DFT results

When CdPuF6 (#166) is calculated with r²SCAN+U, the volume is 21 Å³/atom. We ran r²SCAN on Rb3Sc(PO4)2 (#164) and found that its volume is 15 Å³/atom.